First-principles data

one chromium atom on an unsupported 1H-phase WSe<sub>2</sub> monolayer with one selenium vacancy on the upper side, at the saddle point for penetration through the sheet
functional: r2SCAN+rVV10
deformation energy of the sheet: 4.71 eV